Simulation summary

When orthorhombic CuMnHfSe4 in Imma (at a temperature of 300 K) is calculated with r2SCAN (remark: metallic, and in good metals electrons carry most of the heat; the lattice part leaves out scattering by electrons, so may be too high), the lattice thermal conductivity (a) is 3.3 W/(m K), the lattice thermal conductivity (b) is 2.6 W/(m K) and the lattice thermal conductivity (c) is 2.2 W/(m K).
When AuF in Pnma (at 600 K) is calculated with r2SCAN+rVV10, the lattice thermal conductivity is 3.9 W/(m K), the isotopically pure lattice thermal conductivity is 3.9 W/(m K), the lattice thermal conductivity in 100 nm grains is 3.5 W/(m K), the lattice thermal diffusivity is 1.4 mm²/s, the isochoric heat capacity is 2.76 MJ/(m³ K) and the heat capacity weighted anharmonic linewidth percent of frequency is 4.3.
We ran r2SCAN on tetragonal Ca2TeF2 in I4/mmm (at a temperature of 300 K) and found that its lattice thermal conductivity is 4.0 W/(m K), its isotopically pure lattice thermal conductivity is 4.0 W/(m K), its lattice thermal conductivity in 100 nm grains is 3.1 W/(m K), its lattice thermal diffusivity is 2.0 mm²/s, its isochoric heat capacity is 1.95 MJ/(m³ K) and its heat capacity weighted anharmonic linewidth percent of frequency is 2.5.
When monoclinic Zr2SeS3 in C2/m (at a temperature of 300 K) is calculated with r2SCAN+rVV10, the lattice thermal conductivity is 7.5 W/(m K), the isotopically pure lattice thermal conductivity is 7.6 W/(m K), the lattice thermal conductivity in 100 nm grains is 4.1 W/(m K), the lattice thermal diffusivity is 4.8 mm²/s, the isochoric heat capacity is 1.57 MJ/(m³ K) and the heat capacity weighted anharmonic linewidth percent of frequency is 3.8.
When trigonal BaNbSbO6 in P-31c (at a temperature of 600 K) is calculated with r2SCAN, the lattice thermal conductivity is 2.1 W/(m K), the isotopically pure lattice thermal conductivity is 2.1 W/(m K), the lattice thermal conductivity in 100 nm grains is 1.9 W/(m K), the lattice thermal diffusivity is 0.86 mm²/s, the isochoric heat capacity is 2.42 MJ/(m³ K) and the heat capacity weighted anharmonic linewidth percent of frequency is 4.8.
When La4Ga2O9 cuspidine (at a temperature of 300 K) is calculated with r2SCAN, the lattice thermal conductivity is 1.7 W/(m K), the isotopically pure lattice thermal conductivity is 1.7 W/(m K), the lattice thermal conductivity in 100 nm grains is 1.3 W/(m K), the lattice thermal diffusivity is 0.82 mm²/s, the isochoric heat capacity is 2.08 MJ/(m³ K) and the heat capacity weighted anharmonic linewidth percent of frequency is 4.0.
We ran r2SCAN+rVV10 on orthorhombic Si2Te in Cmcm (at a temperature of 300 K) and found that its lattice thermal conductivity is 14 W/(m K), its isotopically pure lattice thermal conductivity is 15 W/(m K), its lattice thermal conductivity in 100 nm grains is 9.5 W/(m K), its lattice thermal diffusivity is 10 mm²/s, its isochoric heat capacity is 1.38 MJ/(m³ K) and its heat capacity weighted anharmonic linewidth percent of frequency is 0.76.
When BaCo2(AsO4)2 in R-3 (at 300 K) is calculated with r2SCAN+U, the lattice thermal conductivity (a) is 3.7 W/(m K), the lattice thermal conductivity (b) is 3.7 W/(m K) and the lattice thermal conductivity (c) is 1.7 W/(m K).
We ran r2SCAN+rVV10 on SrMgBiF in P4/nmm (at 300 K) and found that its lattice thermal conductivity (a) is 3.2 W/(m K), its lattice thermal conductivity (b) is 3.2 W/(m K) and its lattice thermal conductivity (c) is 2.0 W/(m K).
We ran r2SCAN on K2NiF4-type Ca2SiO4 (at a temperature of 600 K) and found that its lattice thermal conductivity is 7.9 W/(m K), its isotopically pure lattice thermal conductivity is 7.9 W/(m K), its lattice thermal conductivity in 100 nm grains is 6.5 W/(m K), its lattice thermal diffusivity is 2.2 mm²/s, its isochoric heat capacity is 3.58 MJ/(m³ K) and its heat capacity weighted anharmonic linewidth percent of frequency is 3.8.
We ran r2SCAN+rVV10 on triclinic ZnAl2Te2Se2 in P1 (at a temperature of 300 K) and found that its lattice thermal conductivity (a) is 6.7 W/(m K), its lattice thermal conductivity (b) is 7.3 W/(m K) and its lattice thermal conductivity (c) is 8.3 W/(m K).
We ran r2SCAN on cubic SnO2 in Pa-3 (at a temperature of 600 K) and found that its lattice thermal conductivity is 9.2 W/(m K), its isotopically pure lattice thermal conductivity is 9.4 W/(m K), its lattice thermal conductivity in 100 nm grains is 6.6 W/(m K), its lattice thermal diffusivity is 2.7 mm²/s, its isochoric heat capacity is 3.44 MJ/(m³ K) and its heat capacity weighted anharmonic linewidth percent of frequency is 2.3.
We ran r2SCAN+rVV10 on monoclinic YSbS3 in P2_1/m (at a temperature of 600 K) and found that its lattice thermal conductivity is 1.9 W/(m K), its isotopically pure lattice thermal conductivity is 1.9 W/(m K), its lattice thermal conductivity in 100 nm grains is 1.5 W/(m K), its lattice thermal diffusivity is 1.1 mm²/s, its isochoric heat capacity is 1.77 MJ/(m³ K) and its heat capacity weighted anharmonic linewidth percent of frequency is 4.1.
We ran r2SCAN on orthorhombic BaB4S7 in Pmn2_1 (at a temperature of 300 K) and found that its lattice thermal conductivity is 5.8 W/(m K), its isotopically pure lattice thermal conductivity is 6.0 W/(m K), its lattice thermal conductivity in 100 nm grains is 3.4 W/(m K), its lattice thermal diffusivity is 3.2 mm²/s, its isochoric heat capacity is 1.84 MJ/(m³ K) and its heat capacity weighted anharmonic linewidth percent of frequency is 0.97.
When alpha-MgH2 in P42/mnm (at 600 K) is calculated with r2SCAN, the lattice thermal conductivity (a) is 13 W/(m K), the lattice thermal conductivity (b) is 13 W/(m K) and the lattice thermal conductivity (c) is 20 W/(m K).
We ran r2SCAN+rVV10 on RbNbOBr4 in C2 (at 300 K) and found that its lattice thermal conductivity (a) is 0.50 W/(m K), its lattice thermal conductivity (b) is 2.2 W/(m K) and its lattice thermal conductivity (c) is 0.90 W/(m K).
We ran r2SCAN+rVV10 on 2H-CrSe2 (at a temperature of 300 K) and found that its lattice thermal conductivity (a) is 40 W/(m K), its lattice thermal conductivity (b) is 40 W/(m K) and its lattice thermal conductivity (c) is 3.0 W/(m K).
We ran r2SCAN+U on NiHfF6 in R-3 (at 300 K) and found that its lattice thermal conductivity (a) is 3.9 W/(m K), its lattice thermal conductivity (b) is 3.9 W/(m K) and its lattice thermal conductivity (c) is 5.6 W/(m K).
When rhombohedral Sc2CF2 in R-3m (at a temperature of 300 K) is calculated with r2SCAN+rVV10, the lattice thermal conductivity (a) is 30 W/(m K), the lattice thermal conductivity (b) is 30 W/(m K) and the lattice thermal conductivity (c) is 3.4 W/(m K).
When cubic Hf3Ni3As4 in I-43d (at a temperature of 600 K) is calculated with r2SCAN, the lattice thermal conductivity is 1.6 W/(m K), the isotopically pure lattice thermal conductivity is 1.6 W/(m K), the lattice thermal conductivity in 100 nm grains is 1.2 W/(m K), the lattice thermal diffusivity is 0.61 mm²/s, the isochoric heat capacity is 2.58 MJ/(m³ K) and the heat capacity weighted anharmonic linewidth percent of frequency is 2.6.
When triclinic CuMoO4 in P-1 (at a temperature of 600 K) is calculated with r2SCAN, the lattice thermal conductivity is 2.7 W/(m K), the isotopically pure lattice thermal conductivity is 2.7 W/(m K), the lattice thermal conductivity in 100 nm grains is 2.3 W/(m K), the lattice thermal diffusivity is 0.86 mm²/s, the isochoric heat capacity is 3.14 MJ/(m³ K) and the heat capacity weighted anharmonic linewidth percent of frequency is 4.9.
When MnCr2Se3S in Cm (at 300 K) is calculated with r2SCAN, the lattice thermal conductivity (a) is 2.8 W/(m K), the lattice thermal conductivity (b) is 6.3 W/(m K) and the lattice thermal conductivity (c) is 3.8 W/(m K).
When monoclinic CdSnAsP in Cc (at a temperature of 300 K) is calculated with r2SCAN+rVV10, the lattice thermal conductivity is 10 W/(m K), the isotopically pure lattice thermal conductivity is 11 W/(m K), the lattice thermal conductivity in 100 nm grains is 3.6 W/(m K), the lattice thermal diffusivity is 7.1 mm²/s, the isochoric heat capacity is 1.45 MJ/(m³ K) and the heat capacity weighted anharmonic linewidth percent of frequency is 1.1.
We ran r2SCAN+U+rVV10 on Cs3V2Br9 in P63/mmc (at 300 K) and found that its lattice thermal conductivity (a) is 0.42 W/(m K), its lattice thermal conductivity (b) is 0.42 W/(m K) and its lattice thermal conductivity (c) is 0.43 W/(m K).